Within LAK on r²SCAN geometries, heavily Ge-doped ZnO (P6₃mc) at a doping level of 8.8×10²⁰ cm⁻³ (2.08% of Zn replaced) (ordered neutral dopants, r2SCAN lattice parameters of the pristine host, site symmetry 3m, spin-orbit coupling neglected) (remark: not checked against measurements) is found to have an electron–dopant scattering potential (rms matrix element × cell volume) for states 0.60 Å⁻¹ apart and 1.05 eV from the band edge of 110 eV Å³.

Within HSE06 on r²SCAN+rVV10 geometries, wurtzite AlN with Ti on 8.33% of the cation sites and C on 8.33% of the anion sites (stress-free, one quasi-random Al44Ti4C4N44 cell, lowest unconstrained path found for polarization reversal in 48 formula units) (remark: not checked against measurements) is found to have a polarization reversal barrier of 81.2 meV per formula unit.